Calculated properties

Calculations on hexagonal Hf6RhGa2 (P-62m) (using the Hf6RhSn2 cell parameters) with DFT-r2SCAN yield a mean distance to the nearest neighbour of 2.839 Å and a mean distance from the Ga site to its 9 nearest neighbours of 2.984 Å.

With DFT-r2SCAN, we obtain for monoclinic Ag2As2S7 (C2/m) (using the Ag2P2S7 cell parameters) a mean distance to the nearest neighbour of 2.215 Å and a mean distance from the As site to its 4 nearest neighbours of 2.177 Å.

With r2SCAN+rVV10, we obtain for orthorhombic CrSiO3 (Pmma) (using the ZnSiO3 cell parameters) a mean distance to the nearest neighbour of 1.693 Å and a mean distance from the Cr site to its 4 nearest neighbours of 1.974 Å.

Calculations on monoclinic As2Te5 (C2/m) (+2% biaxial strain in (100), no Poisson relaxation) with r2SCAN+D3(BJ) yield a mean distance to the nearest neighbour of 2.733 Å, a shortest distance from Te to its first shell of neighbours of 2.686 Å and a longest distance from Te to its first shell of neighbours of 3.010 Å.

With DFT-r2SCAN, we obtain for Ru7Si2O12 (C2/c) (on the lattice of Fe7Si2O12) a mean distance to the nearest neighbour of 1.807 Å and a mean distance from the Ru site to its first shell of neighbours of 2.093 Å.

Calculations on tetragonal Ni2GeSi (P4/nmm) (+3% biaxial strain in (001), no Poisson relaxation) with DFT-PBEsol yield a mean distance to the nearest neighbour of 2.326 Å, a shortest distance from Ge to its first shell of neighbours of 2.395 Å and a longest distance from Ge to its first shell of neighbours of 2.833 Å.

With DFT-PBEsol, we obtain for VNbO4 (P21/m) (+6.75% shear strain between [001] and [100]) a mean distance to the nearest neighbour of 1.858 Å, a shortest distance from Nb to its first shell of neighbours of 1.810 Å and a longest distance from Nb to its first shell of neighbours of 2.080 Å.

Calculations on tetragonal SrCuMnGe2 (I-4m2) (+3% [001] uniaxial strain, lateral dimensions fixed) with DFT-PBEsol yield a mean distance to the nearest neighbour of 2.637 Å, a shortest distance from Mn to its first shell of neighbours of 2.476 Å and a longest distance from Mn to its first shell of neighbours of 2.476 Å.

With DFT-r2SCAN, we obtain for L12 Pt3Ga (+6.75% shear, axes [110] and [001]) a mean distance to the nearest neighbour of 2.700 Å, a shortest distance from Ga to its first shell of neighbours of 2.700 Å and a longest distance from Ga to its first shell of neighbours of 2.832 Å.

With DFT-r2SCAN, we obtain for orthorhombic Ba6Zn2HgIn3 (Immm) (+6.75% shear, axes [010] and [100]) a mean distance to the nearest neighbour of 3.510 Å, a shortest distance from In to its first shell of neighbours of 3.529 Å and a longest distance from In to its first shell of neighbours of 3.737 Å.

Calculations on Sn6In6P2N (C2/m) (on the lattice of Ti6In6P2N) with DFT-r2SCAN yield a mean distance to the nearest neighbour of 2.589 Å and a mean distance from the Sn site to its first shell of neighbours of 2.349 Å.

Calculations on hexagonal InAlS3 (P6_3/mmc) (+2% biaxial strain in (10-10), no Poisson relaxation) with DFT-PBEsol yield a mean distance to the nearest neighbour of 2.446 Å, a shortest distance from S to its first shell of neighbours of 2.289 Å and a longest distance from S to its first shell of neighbours of 2.689 Å.